Simulation summary

[PBEsol] MoSnS4, 2D form: density of states within about 0.2 eV of the Fermi energy = 0.403 states/eV per atom
[r²SCAN] V3W (space group Fm-3m): calculated VBM–CBM gap = 0.00 eV